DFT results

Formula  Space group  Case  Method  Remark  Lowest eigenvalue of the saddle-point elastic dipole tensor relative to the orientation-averaged ground state (positive for lattice expansion) [eV]  Intermediate principal value of the saddle-point elastic dipole tensor relative to the orientation-averaged ground state (positive = expansive) [eV]  max. principal value of the migration dipole tensor, transition state minus orientational average of the ground state (> 0 for expansion) [eV]
tetragonal germanium(IV) oxide  -  interstitial helium (He_i) diffusion, path: the lowest for long-range travel along one line, charge 0  HSE06  not checked against measurements  -0.1  0.9  0.9
alpha-calcium difluoride  -  interstitial nitrogen (N_i) diffusion, path: the lowest for long-range travel, charge +1  PBEsol  the supercell may bias an open shell's anisotropy; not checked against measurements  -2.8  1.1  1.1
cubic boron nitride  -  interstitial manganese (Mn_i) diffusion, path: the lowest for long-range travel, charge +2  HSE06  a change of spin could lower the barrier; a rival form or path lies close; not checked against measurements  -17.4  8.8  18.7
rutile SnO2  P42/mnm  Mn migration by the interstitial mechanism, path: the lowest for long-range travel along one line, charge +2  r2SCAN  the supercell may bias an open shell's anisotropy; not checked against measurements  -0.8  -0.4  -0.4
cubic boron monoarsenide  -  interstitial sulfur (S_i) diffusion, path: the lowest for long-range travel, charge 0  PBEsol  an unconfirmed saddle; not checked against measurements  -12.8  4.2  15.6
fcc nickel  -  vacancy-mediated tungsten diffusion on the nickel sublattice, path: the lowest for long-range travel  RPBE  this method missed its lab check  -5.0  -2.2  5.2